Calculated properties

hybrid DFT (HSE06) run on beta-Ga2O3 [C2/m], Nb on Ga's site, charge +1, spin 1/2, on the Ga site with 6 O at a mean 2.00 Å, about Cs symmetry, nucleus: Ga with 6 O at 1.92 to 2.08 Å, 3.12 Å from the atom with the most spin, mean of 2 alike (remark: the isotropic part lacks core polarization) finished: ⁶⁹Ga isotropic hyperfine coupling = 199 MHz, Ga-69 dipolar hyperfine constant A_dip (A∥ = A_iso + 2A_dip) = 2.43 MHz
r2SCAN+rVV10 run on bare Ta(110), surface Ta atom (bonded to 10 Ta, and to 2 C and O of the adsorbate; level with the adsorbate-free surface's top heavy atom) beside the adsorbed product of the step Mo(CO)6 → Mo(CO)5* + CO*, coverage 0.81 per nm² (remark: the product may have lower forms) finished: min. Ta-Ta bond distance = 2.78 Å, maximum Ta–Ta bond length = 3.72 Å, shortest surface–adsorbate Ta–C distance = 2.03 Å, d_max(Ta–C_ads) = 2.20 Å, Ta(surface)-O(adsorbate) bond distance = 2.26 Å
r2SCAN on HSE06 geometries run on HfSiO4 [I41/amd], Al on Si's site next to Ti on Hf's site, charge +1, spin 1, about C1 symmetry, nucleus: O with 1 Si at 1.62 Å and 2 Hf at 2.11 to 2.35 Å, 2.71 Å from the atom with the most spin (remark: in a test radical the isotropic part was over 25% off the all-electron value) finished: isotropic ¹⁷O hyperfine constant A_iso = -4.37 MHz, anisotropic ¹⁷O hyperfine coupling constant b (A∥ = a + 2b) = -4.84 MHz
r2SCAN on HSE06 geometries run on AlN (aluminium nitride), Ge_Al–V_Al complex, charge 0, spin 1, about C1 symmetry, nucleus: N with 3 Al at 1.87 to 1.88 Å, with the most spin (remark: in a test radical the isotropic part was over 25% off the all-electron value) finished: isotropic ¹⁴N hfcc = 25.3 MHz, ¹⁴N anisotropic hyperfine constant b (A∥ = a + 2b) = 17.6 MHz
r2SCAN with half a core hole run on amorphous In-Ga-Zn oxide (In:Ga:Zn = 4:1:1), O atom (neighbours Ga at 1.83 Å (which has 4 O), Ga at 2.07 Å (5 O), In at 2.26 Å (6 O), In at 2.45 Å (6 O)), defect-free, quenched sample 6, 1 eV broadening, energy scale calibrated to ZnO's measured peak (remark: not checked against measurements; a learned potential made the glass) finished: O K-edge XANES peak height (absolute cross section, peak 1 of 3) = 1.36 Mb, absolute height of the 2nd of 3 peaks in the oxygen K-edge absorption spectrum = 0.94 Mb, absolute height of the 3rd of 3 oxygen K-edge absorption peaks = 0.79 Mb
DFT (r2SCAN) run on Si dangling bond back-bonded to three O atoms near the Si(001)/SiO₂ interface, model 3, 3.6 Å into the amorphous SiO2 from interface 2, total charge 0, reaction: Si• + H2O → Si-OH + H (remark: one path at one site in one model; the bonds that change differ from those named; the products have a lower arrangement; not checked against measurements) finished: final-state energy relative to the isolated neutral dangling bond and gas-phase H₂O = -0.71 eV
a mean-field microkinetic model on optB88-vdW//rev-vdW-DF2 (worse than guessing on published processes) run on thermal ALD, Ni(CH2CHCH2)Cp/N₂H₄, Ni on Ni(111), doses: 10 Pa for 2 s then 100 Pa for 10 s, with 5 s purges (remark: this model missed its lab check; the model has no sink for the precursor's carbon, so any that stays limits growth; saturation is unsure, as dense layers rebuild the surface; self-limited growth) finished: net Ni deposition per ALD cycle at 400 °C = 2.2 atoms/nm²
DFT (PBEsol) run on a single Ti adatom at an A step (with a square microfacet) of Pt(111) finished: distance to the closest Pt atom at the foot of the step = 2.42 Å, Bader partial charge at the base of the step = 1.46 e, magnitude of the Hirshfeld-partitioned spin moment at the step foot = 0.00 μ_B